Computed values

Ba4As2Se [#122] by r²SCANh -> ΔH_f -1.71 eV per atom
NbAs (niobium arsenide) [#187], (20-21) surface by r²SCAN -> surface energy 2.00 J/m²
rhombohedral Zn2GeO4 by r²SCAN+rVV10 -> ΔH_f -1.76 eV per atom
Zr3Sn intermetallic [#221] by r²SCAN -> magnetization M 0.00 Bohr magnetons per atom
HgZn3S4 (mercury zinc sulfide) [#121] by r²SCAN+rVV10 -> ΔH_f -0.78 eV per atom
Ho3Pt2 intermetallic [#12], (001) surface by r²SCAN -> workfunction 3.43 eV
Sr3(SO4)F4 [#51], (021) surface by r²SCAN -> surface energy 0.47 J/m²
La12ScPd11AgSn11 [#38] by r²SCAN -> magnetization M 0.01 Bohr magnetons per atom
Zn9P2Se6 [Imm2] by r²SCAN+rVV10 -> magnetization M 0.00 Bohr magnetons per atom
Hf2VCo3 intermetallic [#166] by r²SCAN -> theoretical bandgap 0.00 eV
Cs11Sb3O13 [#1] by r²SCAN -> crystal density 4.47 g/cm³, energy above the convex hull of competing phases 38 meV atom⁻¹, cohesive energy of the solid 3.54 eV per atom
C54 TiGe2, H interstitial defect (H(i)) by r²SCAN+rVV10 (remark: sensitive to the k-mesh) -> binding energy of a single interstitial H atom -0.59 eV